Task: estimate the r²SCAN result for Aurivillius-phase calcium bismuth tantalate [No. 36].
Answer: computed band-gap energy 3.45 eV

Q: What does HSE06 give for cubic K2Sn2O3?
A: The computed band-gap energy is 1.75 eV.

Task: estimate the DD-r²SCANH with spin-orbit coupling result for Zr5O4N4 [F-43m].
Answer: computed band-gap energy 3.62 eV

Q: What does HSE06 give for CuMg2O3 [No. 12]?
A: The computed band-gap energy is 3.43 eV.

Task: estimate the HSE06 result for ordered Ga0.25Al0.75Te [No. 156].
Answer: computed band-gap energy 1.45 eV

Task: estimate the HSE06 result for Li8CdSn4Te3S10 [No. 5].
Answer: computed band-gap energy 2.84 eV

Task: estimate the HSE06+D3 result for wurtzite cadmium sulphide.
Answer: computed band-gap energy 2.28 eV
Experiment gives CdS (P63mc) a band gap of 2.4 eV (greenockite).

Q: What does r²SCAN give for Cs2BaMgH6 [No. 225]?
A: The computed band-gap energy is 2.77 eV.

Task: estimate the r²SCAN result for Ti2GeO6 [I4/m].
Answer: computed band-gap energy 2.80 eV

Task: estimate the r²SCAN+rVV10 result for NO2 (nitrogen dioxide) [No. 4].
Answer: computed band-gap energy 2.11 eV

Task: estimate the HSE06 result for Ac2CdO4 [No. 61].
Answer: computed band-gap energy 3.05 eV

Q: What does r²SCAN give for Na2Si6O13 [No. 14]?
A: The computed band-gap energy is 5.58 eV.

Q: What does r²SCAN give for Ni27Bi15S16 [No. 6]?
A: The computed band-gap energy is 0.00 eV.

Task: estimate the HSE06 result for Ba2LuSi2O2S4F3 [P4/mmm].
Answer: computed band-gap energy 4.01 eV

Task: estimate the HSE06 result for MgIn2S4 [I-42m].
Answer: computed band-gap energy 2.79 eV

Q: What does r²SCAN give for CsNa2CaPt6B2 [No. 191]?
A: The computed band-gap energy is 0.00 eV.

Task: estimate the r²SCAN+rVV10 result for Ra5N3 [No. 166].
Answer: computed band-gap energy 0.00 eV

Q: What does r²SCAN give for PrMgNi4 [F-43m] (remark: 4f levels left out)?
A: The computed band-gap energy is 0.00 eV.

Task: estimate the r²SCAN result for Lu7AgGe4O20 [C2/c].
Answer: computed band-gap energy 1.23 eV

Q: What does G0W0 with spin-orbit coupling give for InGa14Sb3As12 [No. 82]?
A: The computed band-gap energy is 1.09 eV.

Q: What does DD-r²SCANH with spin-orbit coupling give for CuAl2PN4 [I-42m]?
A: The computed band-gap energy is 3.55 eV.

Q: What does r²SCAN give for Mn3WO6 [No. 148]?
A: The computed band-gap energy is 1.43 eV.

Task: estimate the HSE06 result for LiAg24Sr7F48 [No. 35].
Answer: computed band-gap energy 0.37 eV

Q: What does HSE06 give for CsMg4SbTe3 [P-3m1]?
A: The computed band-gap energy is 1.71 eV.